Computed values

When InO(NO3) (I-4) is calculated with r2SCAN+rVV10, the formation energy is -0.90 eV/atom. We ran r2SCAN with independent particles and G0W0's gap, at long wavelengths on Fe2CoAs2P4 (P-1) (gap: G0W0, wavelength: 248, thickness: 500) and found that its long-wave refractive index by independent particles is 4.60 and its long-wave birefringence by independent particles is 0.223. We ran DFT-r2SCAN on Hg2MoO4 (P2/c) and found that its formation energy is -1.35 eV/atom. We ran r2SCAN+rVV10 on W3O5(PO4)2 (P21/c) (remark: the magnetic order is undecided) and found that its largest atomic moment is 0.28 μB, its magnetisation is 0.06 T, its size of the spin polarisation at Fermi level is 41 % and its lead of parallel spins over the best other order is 0.0 meV per magnetic atom. We ran Boltzmann equation in PET-MAD, on a structure that the potential relaxed and DFT didn't on PtGa2O5 (C2/c) (temperature: 300) and found that its mean lattice thermal conductivity at 300 K by the Boltzmann equation in a learned potential is 7.64 W/(m K), its lattice thermal conductivity in its best direction at 300 K by the Boltzmann equation in a learned potential is 9.07 W/(m K), its lattice thermal conductivity in its worst direction at 300 K by the Boltzmann equation in a learned potential is 6.27 W/(m K), its ratio of the best direction's lattice thermal conductivity to the worst's at 300 K by the Boltzmann equation in a learned potential is 1.45, its mean lattice thermal conductivity with one isotope of each element at 300 K by the Boltzmann equation in a learned potential is 7.66 W/(m K) and its mean width of the phonons, as a share of their frequency, at 300 K by the Boltzmann equation in a learned potential is 1.82 %. We ran DFT-r2SCAN on LaGdAl2O6 (R32) (remark: the magnetic order is undecided) and found that its largest atomic moment is 6.88 μB, its magnetisation is 0.77 T and its lead of parallel spins over the best other order is 0.0 meV per magnetic atom. We ran DFT-r2SCAN on YAgOTe (P4/nmm) and found that its theoretical band gap is 1.78 eV. When AlTi4N5 (I4/mmm) (spin-orbit: if heavy) is calculated with r2SCAN with the coupling to phonons, the Sommerfeld coefficient γ in r2SCAN, with any correction for spin-orbit coupling is 17.81 mJ/(mol K²).